Computed values

According to DFT (r2SCAN), Cd4S3Se (Pm) has a m_e* of 0.14 m₀.

According to HLE16, C4 Mn1 N1 Se5 (C2/c, monoclinic) (remark: doubtful) has a m_e* of 2.57 m₀.